Computed values

Crystal  Method  Remark  Result
orthorhombic Ag2BaSnSe4(010)/rhombohedral KYS2(0001) interface  r2SCAN+rVV10  -  W_sep 0.24 J/m^2; minimum atom–atom distance between film and substrate 3.32 angstrom; dipole-induced potential shift at the interface 2.03 eV
cubic Si(110)/tetragonal AlGaAs2(112) [zincblende (110)], coincidence cell 3  HSE06  not checked against measurements  valence-band offset (Si minus AlGaAs2) 0.02 eV; conduction-band offset (Si minus AlGaAs2) -0.62 eV